PBE0-D3(BJ)/SMD//B3LYP-D4 gives the aqueous reaction HCl + Si(OH)3(NH2) → NH3 + SiCl(OH)3 (undissociated molecules at 1 mol/L in pure water, no explicit solvent) (remark: checked against only a few measurements) a reaction Gibbs energy ΔrG at 25 °C of -37.6 kJ mol⁻¹.
r2SCAN-D4/SMD//B3LYP-D4 gives CH3C(O)OOH + Si(OH)2(GeH3)2 → CH3COOH + Si(OH)2(GeH3)(OGeH3) (in water) (non-ionized species at 1 mol·L⁻¹ in pure water, solvent not modeled explicitly) (remark: checked against only a few measurements) a reaction Gibbs energy ΔrG at 25 °C of -455.8 kJ mol⁻¹.
ωB97M-V/C-PCM//B3LYP-D4 predicts that HCl + Si(OH)4 → H2O + SiCl(OH)3 (in water) (non-ionized species at 1 mol·L⁻¹ in pure water, solvent not modeled explicitly) (remark: checked against only a few measurements) has a reaction Gibbs energy ΔrG at 25 °C of 15.2 kJ mol⁻¹.
r2SCAN-D4/SMD//B3LYP-D4 gives the aqueous reaction H3PO4 + Sc(OH)2(OScF(OH)(H2O))(H2O) → ScF(OH)(OP(O)(OH)2)(H2O) + Sc(OH)3(H2O) (non-ionized species at 1 mol·L⁻¹ in pure water, solvent not modeled explicitly) (remark: checked against only a few measurements) a reaction Gibbs energy ΔrG at 25 °C of -11.5 kJ mol⁻¹.